pyrochlore Bi2Ru2O7 by HSE06 → electron density of states mass 1.8 m_e, effective density of conduction states at 300 K 5.9e+19 per cm³, hole mass 1.5 m_e, hole density of states mass 2.8 m_e, effective density of valence states at 300 K 1.2e+20 per cm³
trigonal RbKNbCl6 (P-31c) by r2SCAN+rVV10 → electron density of states mass 6.0 m_e, effective density of conduction states at 300 K 3.7e+20 per cm³, distance to the next conduction band of its spin 0.00 eV, distance to the conduction bottom of the other spin 0.44 eV, hole mass 9.4 m_e, hole density of states mass 5.6 m_e
Ca3H5Cl (Cmcm) by r2SCAN → electron density of states mass 1.6 m_e, effective density of conduction states at 300 K 5.1e+19 per cm³, distance to the next conduction band 0.37 eV, hole mass 0.69 m_e, hole density of states mass 1.4 m_e, effective density of valence states at 300 K 4.3e+19 per cm³
monoclinic Pb3Zr2TiO9 (Cm) by r2SCAN → electron density of states mass 3.6 m_e, effective density of conduction states at 300 K 1.7e+20 per cm³, distance to the next conduction band 0.09 eV, hole mass 0.70 m_e, hole density of states mass 1.3 m_e, effective density of valence states at 300 K 3.5e+19 per cm³
trigonal CsTl3(SeO3)2 (P-3) by r2SCAN → electron density of states mass 4.1 m_e, effective density of conduction states at 300 K 2.1e+20 per cm³, distance to the next conduction band 0.10 eV, hole mass 0.88 m_e, hole density of states mass 0.92 m_e, effective density of valence states at 300 K 2.2e+19 per cm³
hexagonal CrSi2 by r2SCAN → electron density of states mass 2.0 m_e, effective density of conduction states at 300 K 7.3e+19 per cm³, distance to the next conduction band 0.17 eV, hole mass 1.2 m_e, hole density of states mass 2.7 m_e, effective density of valence states at 300 K 1.1e+20 per cm³ [observed: hole mass 5 m_e (C40, density-of-states, approximate)]
monoclinic Mo9O25 (Pc) by r2SCAN+U → electron density of states mass 4.1 m_e, effective density of conduction states at 300 K 2.1e+20 per cm³, distance to the next conduction band of its spin 0.00 eV, hole mass 1.3 m_e, hole density of states mass 3.2 m_e, effective density of valence states at 300 K 1.5e+20 per cm³
monoclinic Ag3UBr2F6 (C2/m) by r2SCAN+U → electron density of states mass 37 m_e, effective density of conduction states at 300 K 5.7e+21 per cm³, distance to the next conduction band of its spin 0.00 eV, distance to the conduction bottom of the other spin 0.06 eV, hole mass 1.8 m_e, hole density of states mass 2.9 m_e
NpO2Cl2 (Pnma) by r2SCAN → electron density of states mass 19 m_e, effective density of conduction states at 300 K 2e+21 per cm³, distance to the next conduction band of its spin 0.00 eV, hole density of states mass 28 m_e, effective density of valence states at 300 K 3.6e+21 per cm³, distance to the next valence band of its spin 0.00 eV
triclinic CoS6F2 (P-1) by r2SCAN+rVV10 → electron density of states mass 14 m_e, effective density of conduction states at 300 K 1.3e+21 per cm³, distance to the next conduction band of its spin 0.35 eV, hole mass 3.1 m_e, hole density of states mass 4.7 m_e, effective density of valence states at 300 K 2.5e+20 per cm³
AgHfO(PO4) (C2/c) by r2SCAN → electron density of states mass 0.54 m_e, effective density of conduction states at 300 K 9.9e+18 per cm³, distance to the next conduction band 0.91 eV, hole mass 9.9 m_e, hole density of states mass 9.5 m_e, effective density of valence states at 300 K 7.4e+20 per cm³
TlInP2S6 (P-1) by r2SCAN+rVV10 → electron density of states mass 1.4 m_e, effective density of conduction states at 300 K 4.4e+19 per cm³, distance to the next conduction band 0.13 eV, hole mass 1.2 m_e, hole density of states mass 1.4 m_e, effective density of valence states at 300 K 4.4e+19 per cm³
rhombohedral Li4PrEr3Te8 (R-3m) by r2SCAN+rVV10 → electron density of states mass 0.90 m_e, effective density of conduction states at 300 K 2.2e+19 per cm³, distance to the next conduction band 0.00 eV, hole mass 0.57 m_e, hole density of states mass 1.6 m_e, effective density of valence states at 300 K 5e+19 per cm³
TlEuI3 (Cmcm) by r2SCAN+rVV10 → electron density of states mass 0.34 m_e, effective density of conduction states at 300 K 5e+18 per cm³, distance to the next conduction band of its spin 0.23 eV, distance to the conduction bottom of the other spin 0.28 eV, hole mass 34 m_e, hole density of states mass 23 m_e
KCu2MnCl8 (P-1) by r2SCAN+U+rVV10 → electron density of states mass 5.0 m_e, effective density of conduction states at 300 K 2.8e+20 per cm³, distance to the next conduction band of its spin 0.09 eV, hole mass 3.5 m_e, hole density of states mass 5.6 m_e, effective density of valence states at 300 K 3.3e+20 per cm³
monoclinic Li2PdRh2O6 (C2/m) by r2SCAN → electron density of states mass 3.2 m_e, effective density of conduction states at 300 K 1.5e+20 per cm³, distance to the next conduction band 0.45 eV, hole mass 7.4 m_e, hole density of states mass 14 m_e, effective density of valence states at 300 K 1.4e+21 per cm³
rhombohedral Cs3RbK4Cl8 (R-3m) by r2SCAN+rVV10 → electron density of states mass 0.44 m_e, effective density of conduction states at 300 K 7.2e+18 per cm³, distance to the next conduction band 0.44 eV, hole mass 6.5 m_e, hole density of states mass 7.2 m_e, effective density of valence states at 300 K 4.8e+20 per cm³
orthorhombic Fr2LiMnO4 (Cmc21) by r2SCAN+U → electron density of states mass 11 m_e, effective density of conduction states at 300 K 9.1e+20 per cm³, distance to the next conduction band of its spin 0.03 eV, hole mass 5.7 m_e, hole density of states mass 7.3 m_e, effective density of valence states at 300 K 5e+20 per cm³
trigonal CsRbRhF6 (P3m1) by r2SCAN → electron density of states mass 19 m_e, effective density of conduction states at 300 K 2.1e+21 per cm³, distance to the next conduction band of its spin 2.21 eV, hole mass 32 m_e, hole density of states mass 23 m_e, effective density of valence states at 300 K 2.9e+21 per cm³
CaMgCoF6 (P-31c) by r2SCAN+U → electron density of states mass 30 m_e, effective density of conduction states at 300 K 4.2e+21 per cm³, distance to the next conduction band of its spin 0.00 eV, distance to the conduction bottom of the other spin 1.01 eV, hole density of states mass 29 m_e, effective density of valence states at 300 K 3.9e+21 per cm³
trigonal Hg3ZrSe2Cl6 (P-3m1) by r2SCAN+rVV10 → electron density of states mass 2.4 m_e, effective density of conduction states at 300 K 9.1e+19 per cm³, distance to the next conduction band 0.43 eV, hole mass 1.8 m_e, hole density of states mass 3.9 m_e, effective density of valence states at 300 K 1.9e+20 per cm³
GeTe2O6 (C2/c) by r2SCAN → electron density of states mass 5.6 m_e, effective density of conduction states at 300 K 3.3e+20 per cm³, distance to the next conduction band 0.00 eV, hole mass 3.5 m_e, hole density of states mass 3.7 m_e, effective density of valence states at 300 K 1.8e+20 per cm³
Na2FeF6 (I4/mmm) by r2SCAN+U → electron density of states mass 0.84 m_e, effective density of conduction states at 300 K 1.9e+19 per cm³, distance to the conduction bottom of the other spin 1.94 eV, hole mass 5.0 m_e, hole density of states mass 6.6 m_e, effective density of valence states at 300 K 4.2e+20 per cm³
monoclinic VP2O7 (P21) by r2SCAN+U → electron density of states mass 7.3 m_e, effective density of conduction states at 300 K 5e+20 per cm³, distance to the next conduction band of its spin 0.00 eV, distance to the conduction bottom of the other spin 0.84 eV, hole mass 5.1 m_e, hole density of states mass 2.9 m_e
erniggliite (Tl2SnAs2S6) by r2SCAN+rVV10 → electron density of states mass 0.39 m_e, effective density of conduction states at 300 K 6.1e+18 per cm³, distance to the next conduction band 1.08 eV, hole mass 1.5 m_e, hole density of states mass 5.5 m_e, effective density of valence states at 300 K 3.3e+20 per cm³
trigonal HgGaSeCl (P3m1) by r2SCAN+rVV10 → electron density of states mass 0.22 m_e, effective density of conduction states at 300 K 2.5e+18 per cm³, distance to the next conduction band 2.42 eV, hole mass 0.73 m_e, hole density of states mass 1.2 m_e, effective density of valence states at 300 K 3.1e+19 per cm³
LiMn2(PO4)2 (P21) by r2SCAN+U → electron density of states mass 8.8 m_e, effective density of conduction states at 300 K 6.6e+20 per cm³, distance to the next conduction band of its spin 0.00 eV, hole mass 3.9 m_e, hole density of states mass 10 m_e, effective density of valence states at 300 K 8.3e+20 per cm³
orthorhombic Gd3NbO7 (Cmcm) by r2SCAN → electron density of states mass 2.1 m_e, effective density of conduction states at 300 K 7.4e+19 per cm³, distance to the next conduction band of its spin 0.33 eV, distance to the conduction bottom of the other spin 0.10 eV, hole mass 1.9 m_e, hole density of states mass 1.3 m_e
GaGeMoO6 (P42nm) by r2SCAN+U → electron density of states mass 4.2 m_e, effective density of conduction states at 300 K 2.1e+20 per cm³, distance to the next conduction band of its spin 0.29 eV, hole mass 3.3 m_e, hole density of states mass 8.0 m_e, effective density of valence states at 300 K 5.7e+20 per cm³
scheelite-type RaMoO4 by r2SCAN → electron density of states mass 2.7 m_e, effective density of conduction states at 300 K 1.1e+20 per cm³, distance to the next conduction band 0.00 eV, hole mass 5.0 m_e, hole density of states mass 12 m_e, effective density of valence states at 300 K 1.1e+21 per cm³
MnCl2·2H2O (C2/m) by r2SCAN+U+rVV10 → electron density of states mass 0.43 m_e, effective density of conduction states at 300 K 7e+18 per cm³, distance to the next conduction band of its spin 0.22 eV, hole mass 2.5 m_e, hole density of states mass 6.5 m_e, effective density of valence states at 300 K 4.2e+20 per cm³
monoclinic Ag2SeF6 (C2/m) by r2SCAN → electron density of states mass 1.4 m_e, effective density of conduction states at 300 K 4.2e+19 per cm³, distance to the next conduction band 0.77 eV, hole mass 1.8 m_e, hole density of states mass 2.0 m_e, effective density of valence states at 300 K 7.1e+19 per cm³